When cubic SnNb3 ((110)-plane biaxial strain: -1%) is calculated with DFT (r2SCAN) (remark: doubtful: the cells may differ in a second way, such as a distortion that only some of them made, so their differences needn't come from the stated change), the density of states within about 0.2 eV of the Fermi level is 1.253 states/eV per atom. When body-centered cubic Nb (uniaxial strain ∥ [001]: -3%, transverse dimensions constant) is calculated with rev-vdW-DF2, the density of states within about 0.2 eV of the Fermi level is 1.508 states/eV per atom, the mean Fermi velocity is 5.616 10⁵ m/s, the energy relative to the unstrained cell is 13.02 meV/atom and the uniaxial stress, positive in tension is -7.996 GPa. When YMg4Se5 [I4/mmm, #139] (in the Mg4ScSe5 lattice) is calculated with hybrid DFT (HSE06), the density of states within about 0.2 eV of the Fermi level is 0.151 states/eV per atom. When CuI2 [C2/m] is calculated with DFT (LDA), the density of states within about 0.2 eV of the Fermi level is 0.575 states/eV per atom and the mean Fermi velocity is 4.478 10⁵ m/s. We ran hybrid DFT (HSE06) on SnCd4Se4Te [R3m] (+2.4% biaxial strain in the (0001) plane) and found that its density of states within about 0.2 eV of the Fermi level is 0.103 states/eV per atom. We ran HISS on SnSeTe [Immm, #71] (at 4.5 GPa) and found that its density of states within about 0.2 eV of the Fermi level is 0.110 states/eV per atom. We ran r²SCAN+SOC on BaHgZn2 [R3m] and found that its density of states within about 0.2 eV of the Fermi level is 0.672 states/eV per atom and its mean Fermi velocity is 4.323 10⁵ m/s. We ran DFT (LDA) on Co2TiZr [Fm-3m, #225] ((111)-plane biaxial strain: -2.4%) and found that its density of states within about 0.2 eV of the Fermi level is 1.290 states/eV per atom, its mean Fermi velocity is 3.118 10⁵ m/s and its largest spin moment on one atom is 0.000 μB. We ran mBEEF on TaN [P-62m, #189] (+1.2% [1-100]/[11-20] shear strain) and found that its density of states within about 0.2 eV of the Fermi level is 0.095 states/eV per atom. We ran DFT (r2SCAN) on Sn [Fm-3m, #225] and found that its density of states within about 0.2 eV of the Fermi level is 0.503 states/eV per atom and its mean Fermi velocity is 15.73 10⁵ m/s. When Mg4Au4Pt [I4/mmm, #139] is calculated with DFT (PBEsol), the density of states within about 0.2 eV of the Fermi level is 0.334 states/eV per atom. We ran DFT (PBEsol) on Co2YSi2 [I4/mmm, #139] (at 10 GPa) and found that its density of states within about 0.2 eV of the Fermi level is 0.521 states/eV per atom.